DFT results

At the rev-vdW-DF2 level, CH2CO adsorbed on Pt(111) shows a shortest interfacial C–Pt bond, adsorbate C to surface Pt of 2.02 Å, a C-H bond length of the adsorbed species of 1.10 Å, a C–C bond distance in the adsorbate of 1.50 Å and a C-O bond length of the adsorbed species of 1.20 Å.